With DFT (r2SCAN), we obtain for Br2 Cl2 Cs2 Pb1(100) surface in #139 (film thickness 14.0 Å) an IP of 5.5 eV.
With HSE06+D3, we obtain for ordered Hf₀.₅Zr₀.₅SSe in #11 a volume per atom of 25 Å³/atom.
Experiment gives Si0.5Ge0.5 (alloy, amorphous) an optical gap of 1.43 eV (film, hydrogenated a-Si,Ge:H, about 50 at.% Ge, magnetron sputtered, Tauc plot). With hybrid DFT (HSE06), we obtain for ordered Si₀.₅Ge₀.₅(001) surface in #91 (H-passivated thin film, t = 9.7 Å) a calculated bandgap energy of 1.9 eV.
With PBEsol+DMFT, we obtain for a (10-10) film of Mn3Sn (about 9 Å thick) a long-time d-shell moment in the paramagnet (maximum over sites) of 2.668 Bohr magnetons and a largest instantaneous d-electron local moment of 3.092 Bohr magnetons.